Computed values

LAK on r2SCAN geometries run on amorphous In-Ga oxide (In:Ga = 2:1), O atom (bonded to 4 In; 3.58 Å from the defect) at an O vacancy (charge 0; the missing O was bonded to 2 In and 1 Ga; nearest metals In at 1.7 Å, Ga at 1.9 Å, In at 2.4 Å, In at 3.4 Å and In at 3.4 Å) (remark: such values missed their lab check; a learned potential made the glass; it may ionize in a larger cell) finished: C_Q(¹⁷O) = 2.63 MHz
r²SCAN run on amorphous InGaZnO₄ generated with a cooling rate of 3 K/ps, O atom (bonded to 1 In and 2 Ga; 2.99 Å from the defect) at an O vacancy holding one H (charge -1; as H on metal; the missing O was bonded to 2 Ga and 2 Zn; nearest metals Ga at 1.6 Å, Zn at 1.7 Å, Zn at 2.0 Å, Ga at 2.5 Å and Zn at 3.4 Å) (remark: such values missed their lab check; a learned potential made the glass; it may ionize in a larger cell; metals trap two of the electrons, and in HSE06 such forms are almost never as stable as charge +1) finished: C_Q(¹⁷O) = 5.09 MHz, asymmetry ηQ of the quadrupole coupling tensor = 0.59